DFT results

crystal	space group	theory	remark	result
Sc2BC2	I4/mmm	r2SCAN + Boltzmann transport with electron-phonon scattering	this method missed its lab check	ρa(295 K), phonon-limited 29.6 μΩ cm; electrical resistivity due to phonon scattering at 295 K, current along c 12.1 μΩ cm; phonon-limited electrical resistivity at 295 K from the direction-averaged conductivity 20.0 μΩ cm; electron mean free path at 295 K, ρλ/ρph 7.54 nm
SrCu2Si2 (strontium copper silicide)	I4/mmm	r2SCAN + Boltzmann transport	this method missed its lab check	ρa(295 K), phonon-limited 11.6 μΩ cm; electrical resistivity due to phonon scattering at 295 K, current along c 7.66 μΩ cm; direction-averaged phonon-limited resistivity at 295 K 9.90 μΩ cm
intermetallic Li3Tl	Fm-3m	PBEsol + Boltzmann transport with electron-phonon scattering	the same calculation in r2SCAN missed its lab check	ρph(295 K) 14.7 μΩ cm; electron mean free path at 295 K, ρλ/ρph 6.92 nm
LuNi2Ge2 (lutetium nickel germanide)	I4/mmm	r2SCAN + Boltzmann transport	this method missed its lab check	ρa(295 K), phonon-limited 30.5 μΩ cm; electrical resistivity due to phonon scattering at 295 K, current along c 15.6 μΩ cm; direction-averaged phonon-limited resistivity at 295 K 23.1 μΩ cm
AlB2-type NbB2	P6/mmm	r2SCAN + Boltzmann transport	this method missed its lab check	ρa(295 K), phonon-limited 9.79 μΩ cm; electrical resistivity due to phonon scattering at 295 K, current along c 9.71 μΩ cm; direction-averaged phonon-limited resistivity at 295 K 9.77 μΩ cm
B2 LuAu	Pm-3m	PBEsol + Boltzmann transport with electron-phonon scattering	the same calculation in r2SCAN missed its lab check	ρph(295 K) 17.8 μΩ cm; electron mean free path at 295 K, ρλ/ρph 6.36 nm
B2 ScRu	Pm-3m	r2SCAN + Boltzmann transport with electron-phonon scattering	this method missed its lab check	ρph(295 K) 6.72 μΩ cm; electron mean free path at 295 K, ρλ/ρph 9.69 nm
half-Heusler MgPtSb	F-43m	PBEsol + Boltzmann transport	the same calculation in r2SCAN missed its lab check	ρph(295 K) 11.8 μΩ cm; ρph(373 K) 15.1 μΩ cm; ρph(673 K) 27.5 μΩ cm
C49 HfSi2	-	PBEsol + Boltzmann transport	the same calculation in r2SCAN missed its lab check	ρa(295 K), phonon-limited 13.4 μΩ cm; electrical resistivity due to phonon scattering at 295 K, current along b 33.3 μΩ cm; electrical resistivity due to phonon scattering at 295 K, current along c 11.3 μΩ cm; direction-averaged phonon-limited resistivity at 295 K 15.5 μΩ cm
ZrCuSi2 (zirconium copper silicide)	P4/nmm	r2SCAN + Boltzmann transport with electron-phonon scattering	this method missed its lab check	ρa(295 K), phonon-limited 19.1 μΩ cm; electrical resistivity due to phonon scattering at 295 K, current along c 34.8 μΩ cm; phonon-limited electrical resistivity at 295 K from the direction-averaged conductivity 22.4 μΩ cm; electron mean free path at 295 K, ρλ/ρph 6.81 nm
B2 MgAg	-	PBEsol + Boltzmann transport	the same calculation in r2SCAN missed its lab check	ρph(295 K) 3.68 μΩ cm; ρph(373 K) 4.72 μΩ cm; ρph(673 K) 8.64 μΩ cm
ordered Mg0.5Cd0.5Ag	Fm-3m	RPBE + Boltzmann transport with electron-phonon scattering	the same calculation in r2SCAN missed its lab check	ρph(295 K) 5.31 μΩ cm; electron mean free path at 295 K, ρλ/ρph 18.3 nm
Re3N	P-6m2	PBEsol + Boltzmann transport with electron-phonon scattering	the same calculation in r2SCAN missed its lab check	ρa(295 K), phonon-limited 15.6 μΩ cm; electrical resistivity due to phonon scattering at 295 K, current along c 9.60 μΩ cm; phonon-limited electrical resistivity at 295 K from the direction-averaged conductivity 12.9 μΩ cm; electron mean free path at 295 K, ρλ/ρph 6.50 nm
intermetallic Au2Be	I4/mmm	PBEsol + Boltzmann transport	the same calculation in r2SCAN missed its lab check	ρa(295 K), phonon-limited 6.72 μΩ cm; electrical resistivity due to phonon scattering at 295 K, current along c 6.87 μΩ cm; direction-averaged phonon-limited resistivity at 295 K 6.77 μΩ cm
delta-Pd2Al3	P-3m1	r2SCAN + Boltzmann transport with electron-phonon scattering	this method missed its lab check	ρa(295 K), phonon-limited 5.57 μΩ cm; electrical resistivity due to phonon scattering at 295 K, current along c 7.71 μΩ cm; phonon-limited electrical resistivity at 295 K from the direction-averaged conductivity 6.14 μΩ cm; electron mean free path at 295 K, ρλ/ρph 24.0 nm
Ti3B4 (titanium boride)	Immm	r2SCAN + Boltzmann transport	this method missed its lab check	ρa(295 K), phonon-limited 8.24 μΩ cm; electrical resistivity due to phonon scattering at 295 K, current along b 16.6 μΩ cm; electrical resistivity due to phonon scattering at 295 K, current along c 18.6 μΩ cm; direction-averaged phonon-limited resistivity at 295 K 12.8 μΩ cm